When rhombohedral Ca3MgZn6N6F2 [R3m] is calculated with Meep, on r²SCAN with the gap of HSE06, the wire-grid extinction ratio (ER) at λ = 193 nm is 38.7 dB and the wire-grid transmittance T at λ = 193 nm is 26 %.

When monoclinic SbTeSe [C2/m] is calculated with Meep, on r²SCAN+rVV10, the wire-grid extinction ratio (ER) at λ = 193 nm is 9.5 dB and the wire-grid transmittance T at λ = 193 nm is 22 %.

We ran Meep, on r²SCAN with the gap of HSE06 on ZnMoN2 [R3m] and found that its wire-grid extinction ratio (ER) at λ = 193 nm is 28.9 dB and its wire-grid transmittance T at λ = 193 nm is 30 %.

We ran an index that was given by hand on tetragonal Dy2Ni3P3O [P4/nmm] (gap: HSE06, wavelength: 193, period: 100, width: 30, height: 150) (remark: with an index that was given by hand) and found that its wire-grid extinction ratio (ER) at λ = 193 nm is 50.7 dB, its wire-grid transmittance T at λ = 193 nm is 28 %, its film n at 193 nm is 2.24 and its film k at 193 nm is 1.15.